Computed values

Ag2In2Te3Se [C2], temperature: 300 by Boltzmann equation in the hybrid HSE06 => HSE06-BTE ⟨κ_l⟩ at 300 K 1.63 W m⁻¹ K⁻¹, phonon thermal conductivity κ_ph in the direction where it is lowest, from the Boltzmann equation with HSE06 at 300 K 1.60 W m⁻¹ K⁻¹, max-to-min anisotropy ratio of the phonon thermal conductivity at 300 K from HSE06 BTE calculations 1.06, mean relative phonon linewidth at 300 K (BTE, HSE06) 4.52 %, wave-like tunneling fraction of κ_L at 300 K from the Boltzmann transport equation with HSE06 4.80 %
MgSnVO3F3 [P21], temperature: 300 by Boltzmann equation in the hybrid HSE06 (remark: without scattering by spins) => HSE06-BTE ⟨κ_l⟩ at 300 K 9.78 W m⁻¹ K⁻¹, phonon thermal conductivity κ_ph in the direction where it is lowest, from the Boltzmann equation with HSE06 at 300 K 4.59 W m⁻¹ K⁻¹, max-to-min anisotropy ratio of the phonon thermal conductivity at 300 K from HSE06 BTE calculations 3.70
CdZnTeS [P3m1], temperature: 300 by Boltzmann equation in the hybrid HSE06 => HSE06-BTE ⟨κ_l⟩ at 300 K 10.91 W m⁻¹ K⁻¹, phonon thermal conductivity κ_ph in the direction where it is lowest, from the Boltzmann equation with HSE06 at 300 K 9.69 W m⁻¹ K⁻¹, max-to-min anisotropy ratio of the phonon thermal conductivity at 300 K from HSE06 BTE calculations 1.19, mean relative phonon linewidth at 300 K (BTE, HSE06) 1.13 %, wave-like tunneling fraction of κ_L at 300 K from the Boltzmann transport equation with HSE06 0.31 %
RbCu3O2 [C2/m], temperature: 300 by Boltzmann equation in the hybrid HSE06 => HSE06-BTE ⟨κ_l⟩ at 300 K 0.78 W m⁻¹ K⁻¹, phonon thermal conductivity κ_ph in the direction where it is lowest, from the Boltzmann equation with HSE06 at 300 K 0.55 W m⁻¹ K⁻¹, max-to-min anisotropy ratio of the phonon thermal conductivity at 300 K from HSE06 BTE calculations 2.11, mean relative phonon linewidth at 300 K (BTE, HSE06) 2.99 %, wave-like tunneling fraction of κ_L at 300 K from the Boltzmann transport equation with HSE06 17.35 %
chalcopyrite BeCN2, temperature: 300, grain: 20 by Boltzmann equation in the hybrid HSE06 => HSE06-BTE ⟨κ_l⟩ at 300 K 507.12 W m⁻¹ K⁻¹, phonon thermal conductivity κ_ph in the direction where it is lowest, from the Boltzmann equation with HSE06 at 300 K 497.87 W m⁻¹ K⁻¹, max-to-min anisotropy ratio of the phonon thermal conductivity at 300 K from HSE06 BTE calculations 1.06, mean relative phonon linewidth at 300 K (BTE, HSE06) 0.07 %, wave-like tunneling fraction of κ_L at 300 K from the Boltzmann transport equation with HSE06 0.18 %, isotropically averaged κ_ph for 20 nm grains at 300 K at the HSE06 level 45.1 W m⁻¹ K⁻¹
MgMnS2 [P-4m2], temperature: 300 by Boltzmann equation in the hybrid HSE06 (remark: without scattering by spins) => HSE06-BTE ⟨κ_l⟩ at 300 K 18.40 W m⁻¹ K⁻¹, lowest principal lattice thermal conductivity κ_lat at T = 300 K with the HSE06 hybrid functional 17.1 W m⁻¹ K⁻¹, max-to-min anisotropy ratio of the phonon thermal conductivity at 300 K from HSE06 BTE calculations 1.12
HgGa2GeP4 [Pmn2_1], temperature: 300, grain: 50 by Boltzmann equation in the hybrid HSE06 => HSE06-BTE ⟨κ_l⟩ at 300 K 13.25 W m⁻¹ K⁻¹, phonon thermal conductivity κ_ph in the direction where it is lowest, from the Boltzmann equation with HSE06 at 300 K 11.33 W m⁻¹ K⁻¹, max-to-min anisotropy ratio of the phonon thermal conductivity at 300 K from HSE06 BTE calculations 1.28, mean relative phonon linewidth at 300 K (BTE, HSE06) 0.48 %, wave-like tunneling fraction of κ_L at 300 K from the Boltzmann transport equation with HSE06 0.58 %, isotropically averaged κ_ph for 50 nm grains at 300 K at the HSE06 level 3.7 W m⁻¹ K⁻¹
Ba2ZnAs2 [Ibam], temperature: 300 by Boltzmann equation in the hybrid HSE06 => HSE06-BTE ⟨κ_l⟩ at 300 K 1.27 W m⁻¹ K⁻¹, phonon thermal conductivity κ_ph in the direction where it is lowest, from the Boltzmann equation with HSE06 at 300 K 1.01 W m⁻¹ K⁻¹, max-to-min anisotropy ratio of the phonon thermal conductivity at 300 K from HSE06 BTE calculations 1.54, mean relative phonon linewidth at 300 K (BTE, HSE06) 2.82 %, wave-like tunneling fraction of κ_L at 300 K from the Boltzmann transport equation with HSE06 9.83 %
CaCo6O12 [P-1], temperature: 300 by Boltzmann equation in the hybrid HSE06 (remark: without scattering by spins) => HSE06-BTE ⟨κ_l⟩ at 300 K 30.57 W m⁻¹ K⁻¹, phonon thermal conductivity κ_ph in the direction where it is lowest, from the Boltzmann equation with HSE06 at 300 K 3.58 W m⁻¹ K⁻¹, max-to-min anisotropy ratio of the phonon thermal conductivity at 300 K from HSE06 BTE calculations 13.10
TlPbAl3SiO8 [Pc], temperature: 300 by Boltzmann equation in the hybrid HSE06 => HSE06-BTE ⟨κ_l⟩ at 300 K 1.38 W m⁻¹ K⁻¹, phonon thermal conductivity κ_ph in the direction where it is lowest, from the Boltzmann equation with HSE06 at 300 K 1.24 W m⁻¹ K⁻¹, max-to-min anisotropy ratio of the phonon thermal conductivity at 300 K from HSE06 BTE calculations 1.19, mean relative phonon linewidth at 300 K (HSE06) 4.9 %, wave-like tunneling fraction of κ_L at 300 K from the Boltzmann transport equation with HSE06 45.01 %
HgZnSn2P4 [I-4], temperature: 300 by Boltzmann equation in the hybrid HSE06 => HSE06-BTE ⟨κ_l⟩ at 300 K 9.04 W m⁻¹ K⁻¹, phonon thermal conductivity κ_ph in the direction where it is lowest, from the Boltzmann equation with HSE06 at 300 K 8.61 W m⁻¹ K⁻¹, max-to-min anisotropy ratio of the phonon thermal conductivity at 300 K from HSE06 BTE calculations 1.08, mean relative phonon linewidth at 300 K (HSE06) 0.6 %, wave-like tunneling fraction of κ_L at 300 K from the Boltzmann transport equation with HSE06 0.55 %
MgBeS2 [I-42d], temperature: 300 by Boltzmann equation in the hybrid HSE06 => HSE06-BTE ⟨κ_l⟩ at 300 K 24.61 W m⁻¹ K⁻¹, lowest principal lattice thermal conductivity κ_lat at T = 300 K with the HSE06 hybrid functional 21.7 W m⁻¹ K⁻¹, max-to-min anisotropy ratio of the phonon thermal conductivity at 300 K from HSE06 BTE calculations 1.20, mean relative phonon linewidth at 300 K (BTE, HSE06) 0.58 %, wave-like tunneling fraction of κ_L at 300 K from the Boltzmann transport equation with HSE06 1.01 %
Cs2I3O8(IO3) [P21], temperature: 300 by Boltzmann equation in the hybrid HSE06 => HSE06-BTE ⟨κ_l⟩ at 300 K 0.56 W m⁻¹ K⁻¹, phonon thermal conductivity κ_ph in the direction where it is lowest, from the Boltzmann equation with HSE06 at 300 K 0.45 W m⁻¹ K⁻¹, max-to-min anisotropy ratio of the phonon thermal conductivity at 300 K from HSE06 BTE calculations 1.65, mean relative phonon linewidth at 300 K (BTE, HSE06) 6.32 %, wave-like tunneling fraction of κ_L at 300 K from the Boltzmann transport equation with HSE06 45.58 %
LiAlGe2Si5As2 [P3m1], temperature: 300 by Boltzmann equation in the hybrid HSE06 => HSE06-BTE ⟨κ_l⟩ at 300 K 24.47 W m⁻¹ K⁻¹, lowest principal lattice thermal conductivity κ_lat at T = 300 K with the HSE06 hybrid functional 3.57 W m⁻¹ K⁻¹, κ_L,max/κ_L,min (HSE06, 300 K) 9.8, mean relative phonon linewidth at 300 K (HSE06) 0.6 %, wave-like tunneling fraction of κ_L at 300 K from the Boltzmann transport equation with HSE06 0.48 %
Mg2BeS3 [Imm2], temperature: 300 by Boltzmann equation in the hybrid HSE06 => HSE06-BTE ⟨κ_l⟩ at 300 K 21.22 W m⁻¹ K⁻¹, lowest principal lattice thermal conductivity κ_lat at T = 300 K with the HSE06 hybrid functional 20.2 W m⁻¹ K⁻¹, max-to-min anisotropy ratio of the phonon thermal conductivity at 300 K from HSE06 BTE calculations 1.12, mean relative phonon linewidth at 300 K (BTE, HSE06) 0.82 %, wave-like tunneling fraction of κ_L at 300 K from the Boltzmann transport equation with HSE06 0.88 %
HfSnO4 [P2/c], temperature: 300 by Boltzmann equation in the hybrid HSE06 => HSE06-BTE ⟨κ_l⟩ at 300 K 16.53 W m⁻¹ K⁻¹, lowest principal lattice thermal conductivity κ_lat at T = 300 K with the HSE06 hybrid functional 13.5 W m⁻¹ K⁻¹, max-to-min anisotropy ratio of the phonon thermal conductivity at 300 K from HSE06 BTE calculations 1.39, mean relative phonon linewidth at 300 K (BTE, HSE06) 1.07 %, wave-like tunneling fraction of κ_L at 300 K from the Boltzmann transport equation with HSE06 1.86 %